Simulation summary

Pt2CoNi9 (space group P4/mmm, no. 123)
functional: TM
density of states within about 0.4 eV of the Fermi level: 1.285 states/eV per atom
spin polarisation near the Fermi level: -63.90 %
largest spin moment on one atom: 1.890 μB

Fe5Co2Ni5 (space group C2/m, no. 12), +1.12% shear strain between [010] and [001]
functional: DFT-PBEsol
density of states within about 0.4 eV of the Fermi level: 0.980 states/eV per atom
spin polarisation near the Fermi level: -43.48 %
largest spin moment on one atom: 2.664 μB
energy relative to the unstrained cell: 0.570 meV/atom
shear stress: 1.512 GPa

Co2Ru4Ni6Cu3 (space group C2/m), -2.25% uniaxial strain along [010], other dimensions held
functional: DFT-HSE06
remark: doubtful: the run may have ended in a false, metastable or unconverged electronic or spin state
density of states within about 0.4 eV of the Fermi level: 0.398 states/eV per atom
spin polarisation near the Fermi level: -0.77 %
largest spin moment on one atom: 2.185 μB
energy relative to the unstrained cell: 6.686 meV/atom

MnAl (space group Imma, no. 74), spins ferromagnetic
functional: DFT-HSE06
density of states within about 0.4 eV of the Fermi level: 0.305 states/eV per atom
spin polarisation near the Fermi level: -29.42 %
largest spin moment on one atom: 3.404 μB
measured: MnAl (τ, P4/mmm): ordered moment = 1.94 μB (for Mn)